Computed values

dipotassium ditelluride in Pbam, biaxially strained by -0.8% in the (001) plane
functional: r2SCAN
cell parameter a: 5.579 angstrom
b: 10.74 angstrom
c lattice constant: 4.757 angstrom
mass per unit volume: 3.886 g/cm3
mean NN distance: 3.155 angstrom
minimum first-shell distance around Te: 2.853 angstrom

AsIrO4 in I41md
functional: r2SCAN
cell parameter a: 6.388 angstrom
c lattice constant: 6.037 angstrom
mass per unit volume: 8.928 g/cm3
mean NN distance: 1.871 angstrom
average distance from As to its 6 nearest neighbors: 1.896 angstrom

Nb2TiSiC4 in P3m1, +0.8% uniaxial strain along [11-20]
functional: r2SCAN
cell parameter a: 3.339 angstrom
c lattice constant: 10.69 angstrom
mass per unit volume: 4.964 g/cm3
mean NN distance: 1.996 angstrom
minimum first-shell distance around Nb: 2.060 angstrom
maximum first-shell Nb–neighbour separation r_max: 2.090 angstrom

AlAsGaP in R3m
functional: r2SCAN
cell parameter a: 3.936 angstrom
c lattice constant: 19.28 angstrom
mass per unit volume: 3.903 g/cm3
mean NN distance: 2.388 angstrom
minimum first-shell distance around As: 2.425 angstrom
maximum first-shell As–neighbour separation r_max: 2.453 angstrom

CdO6PtSn2 in Cmmm, uniaxial [001] strain of +1.5%
functional: r2SCAN
cell parameter a: 7.464 angstrom
b: 10.32 angstrom
c lattice constant: 3.295 angstrom
mass per unit volume: 8.389 g/cm3
mean NN distance: 2.065 angstrom
minimum first-shell distance around O: 2.002 angstrom

Pt4Ta3 in I4/mmm
functional: r2SCAN
cell parameter a: 3.365 angstrom
c lattice constant: 20.37 angstrom
mass per unit volume: 19.05 g/cm3
mean NN distance: 2.719 angstrom

MoTa2Zn in P4/mmm
functional: r2SCAN
cell parameter a: 3.272 angstrom
c lattice constant: 6.094 angstrom
mass per unit volume: 13.32 g/cm3
mean NN distance: 2.765 angstrom

Mg4CdZnO6 in P-3m1
functional: r2SCAN
cell parameter a: 3.033 angstrom
c lattice constant: 15.03 angstrom
mass per unit volume: 5.148 g/cm3
mean NN distance: 2.128 angstrom
minimum first-shell distance around Cd: 2.325 angstrom
maximum first-shell Cd–neighbour separation r_max: 2.325 angstrom